First-principles data

LDA gives rocksalt niobium monocarbide a DOS near E_F (about ±0.4 eV) of 0.356 states/eV per atom.
LDA predicts that TaZr3Si4 (space group Pm) has a DOS near E_F (about ±0.4 eV) of 0.367 states/eV per atom.
SCAN predicts that MoWTiC2 (space group R3m, #160) has a DOS near E_F (about ±0.4 eV) of 0.568 states/eV per atom.
PBEsol predicts that Pt4Os (space group R-3m, #166) has a DOS near E_F (about ±0.4 eV) of 1.132 states/eV per atom.
PBE gives Mg substituting for In in InAlPSb (space group P3m1) (25% Mg) a DOS near E_F (about ±0.4 eV) of 0.149 states/eV per atom.
GFN1-xTB (tight binding) predicts that a neutral selenium vacancy (next to 3 Nb) in WNbSe4 (space group P-6m2, #187) (simulation box of 24 atoms) (remark: doubtful: it relaxed to a cell whose proportions differ from the given one's by over 8%) has a DOS near E_F (about ±0.4 eV) of 0.473 states/eV per atom.
r2SCAN predicts that an oxygen-on-phosphorus substitution in o-zirconium ruthenium phosphide (x_O = 25%) has a DOS near E_F (about ±0.4 eV) of 0.574 states/eV per atom.
PBEsol predicts that the (11-20) surface of GaSe (space group P63/mmc) (9.6 Å film) (remark: doubtful) has a DOS near E_F (about ±0.4 eV) of 0.316 states/eV per atom.
r2SCAN gives Pd4Sb4TeSe3 (space group R3) a DOS near E_F (about ±0.4 eV) of 0.399 states/eV per atom and a mixing energy relative to PdSbSe and PdSbTe in the P213 structure of 9.500 meV atom⁻¹.
PBEsol gives Cu3Pd (space group P4/mmm, #123) (biaxially strained by -2% in the (001) plane) a DOS near E_F (about ±0.4 eV) of 0.364 states/eV per atom.
PBE predicts that a nanosheet of WTaSe4 has a DOS near E_F (about ±0.4 eV) of 0.484 states/eV per atom.
r2SCAN predicts that a neutral Al-on-Ag antisite (site 3 of 4) in AgAl (space group Pm) (32-atom cell) has a DOS near E_F (about ±0.4 eV) of 0.300 states/eV per atom.